Task: estimate the r²SCAN result for SrSc2IrO6 [P63/m].
Answer: volume 13.1 Å³/atom

Q: What does r²SCAN+U give for the Cs3MnCl5(100) surface [I4/mcm]?
A: The ionization potential is 5.85 eV.

Task: estimate the r²SCAN result for NiPd [P4/mmm].
Answer: magnetic moment 0.50 μB/atom

Task: estimate the GGA-PBEsol result for TmTe2 [P4/nmm].
Answer: volume 27.3 Å³/atom

Task: estimate the GGA-PBEsol result for W2B [I4/mcm].
Answer: formation energy -0.30 eV/atom
Measurements on it find a formation enthalpy of -87 kJ/mol (single crystal).

Q: What does HSE give for La2Th2Pu [R-3m]?
A: The bulk modulus in HSE06 is 34 GPa, the shear modulus in HSE06 is 28 GPa and the Young's modulus in HSE06 is 66 GPa.

Q: What does r²SCAN+rVV10 give for CuAlSn2P4 [I-42m]?
A: The density is 4.30 g/cm³ and the cohesive energy is 3.90 eV/atom.

Q: What does r²SCAN give for SrY2ZnO5 [Pnma]?
A: The density is 5.09 g/cm³, the energy above competing phases is 93 meV/atom and the cohesive energy is 5.95 eV/atom.

Task: estimate the r²SCAN result for the MgTiWO6(10-11) surface [P3].
Answer: surface energy 1.20 J/m2

Q: What does r²SCAN+rVV10 give for In3Te4Br [C2]?
A: The density is 5.35 g/cm³, the energy above competing phases is 52 meV/atom and the cohesive energy is 2.90 eV/atom.

Q: What does r²SCAN+rVV10 give for FeTiAsSe2 [C2/m]?
A: The density is 5.97 g/cm³, the energy above competing phases is 141 meV/atom, the cohesive energy is 4.36 eV/atom and the states at Fermi level is 0.38 per eV per atom.

Task: estimate the r²SCAN result for Pr2MnCoC2 [P42/mcm].
Answer: lead of the best altermagnetic order over the best other -75.6 meV per magnetic atom